AlN, Ge substituting for N (Ge_N), charge +1, spin 1, about Cs symmetry, nucleus: Al with 4 N at 1.86 to 1.93 Å, 4.71 Å from the atom with the most spin, mean of 2 alike by DFT-HSE06 (remark: the sign means little, as η is near 1) => e²qQ/h of ²⁷Al -5.83 MHz, asymmetry parameter η 0.98
amorphous phase of InGaZnO4 (3 K/ps quench), O atom (bonded to 2 In and 2 Zn at 1.96 to 2.41 Å), undefected host, quenched structure no. 2 by DFT-r2SCAN (remark: such values missed their lab check; a learned potential made the glass) => ¹⁷O C_Q 2.57 MHz, electric field gradient asymmetry parameter 0.41
clean (0001) facet of Ru, reaction MoCp2H2 → C10H11Mo* + H* (by C-H scission; MoCp2H2 = bis(cyclopentadienyl)dihydridomolybdenum), lateral cell area 1.01 nm², under 10 Pa of gas by transition-state theory on optB88-vdW//r2SCAN+rVV10 (remark: r2SCAN+rVV10 missed its lab check on sticking probabilities; assumes that the H is carried off; crowded by its periodic images; the adsorbed molecule has a nearly broken bond) => log10 of the net rate per site in s⁻¹ at 150 °C, for this reaction in the absence of competing ones 3.3, log10 of the net rate per site in s⁻¹ at 250 °C, for this reaction in the absence of competing ones 4.1, log10 of the net rate per site in s⁻¹ at 350 °C, for this reaction in the absence of competing ones 4.1, log10 of the net rate per site in s⁻¹ at 450 °C, for this reaction in the absence of competing ones 4.1
aqueous cleavage of the Si-N bond of SiF3-NHSiH3 (a cluster model of silicon nitride) by water (helped by NH4⁺), associative attack at 1 molar etchant, with 3 more water molecules included explicitly by r2SCAN-D4/SMD//B3LYP-D4 (remark: this method missed its lab check; the change with temperature is unreliable; ωB97M-V's Si-N barriers are far below those from measured etch rates) => lg(k/s⁻¹) per bond from Eyring theory at 80 °C and c(etchant) = 1 mol/L 7.0
aqueous-phase oxidation of Si(OH)3-H at the Si-H bond by the HO2⁻ anion, reactants plus 3 explicit H2O, etchant conc. 1 M, multistep oxidative route by ωB97M-V/SMD//B3LYP-D4 (remark: this method missed its lab check) => electronic energy of the reactant complex relative to the isolated reactants -78.5 kJ/mol, electronic energy of the first transition state (Si-O bond formation) relative to the separated reactants -43.7 kJ/mol, E_elec rel. to isolated reactants (INT, adduct) -66.9 kJ/mol, electronic energy ΔE of the product complex referenced to the free reactants -524.1 kJ/mol
α-cristobalite SiO2(101) with 4.9 single silanols per nm², band of the antisymmetric Si-C stretch of CH3 bonded to Si (mixed with the skeletal bend at Si bonded to two C, Cl and O; rock of CH3 bonded to Si; one mode per cell) at the reacting site after the step O-H* + SiMe3Cl → O-SiMe2Cl* + CH4, 1.6 nm² cell by rev-vdW-DF2 (remark: not checked against measurements; the product may have lower forms) => IR band intensity per simulation cell (electric field along the surface normal) 1.0 km/mol
the gas-phase reaction Sn(OAc)2 → Sn(OAc) + OAc by a collision-limit estimate on ωB97M-V//PBE0-D3(BJ) (remark: not checked against measurements) => log10 of the upper limit to the high-pressure-limit rate constant (s⁻¹) at 200 °C -26.0, log10 of the upper limit to the high-pressure-limit rate constant (s⁻¹) at 300 °C -18.0, log10 of the upper limit to the high-pressure-limit rate constant (s⁻¹) at 400 °C -12.4
the aqueous conversion of [MnCl(OH)(H2O)4]⁺ (octahedral, quintet) to [MnCl(OH)(H2O)3]⁺ (square pyramidal, quintet), balanced by liquid water by ωB97M-V/SMD//B3LYP-D4 with no outer waters (remark: not checked against measurements) => standard Gibbs energy change at 25 °C 7.8 kJ/mol
one Sc atom on suspended graphene bearing a triple-vacancy defect, at the top of the penetration barrier by r2SCAN+rVV10 => distance from the sheet's mid-plane 0.00 Å, Sc Bader charge 1.77 e, minimum Sc–C separation 2.07 Å, energy cost of deforming the sheet 1.74 eV
In-Ga-Zn oxide (amorphous, 3:1:1 metal atomic ratio), O atom (bonded to 3 In at 2.05 to 2.21 Å), undefected host, quenched structure no. 1 by DFT-r2SCAN (remark: such values missed their lab check; a learned potential made the glass) => ¹⁷O C_Q 3.84 MHz, electric field gradient asymmetry parameter 0.20
gaseous BiO, name: bismuth monoxide by ωB97X-D3(BJ) => ZPE correction 0.052 eV, harmonic frequency ωe 832 cm-1
vacancy-compensated Mg-substituted B1-Al0.75Sc0.25N (dopant cation fraction 12.5%, 4.17% of N sites empty), 0 GPa, Al30Sc12Mg6N46 quasirandom supercell, single configuration by DFT-r2SCAN (remark: the same calculation in r2SCAN+rVV10 missed its lab check) => energy relative to the wurtzite phase 89.5 meV per formula unit